At the DFT-r2SCAN level, the silver interstitial in sinoite (N₂OSi₂) (remark: this charge state isn't settled) shows a net atomic charge of Ag from Bader analysis, defect charge state -3 of -0.29 e.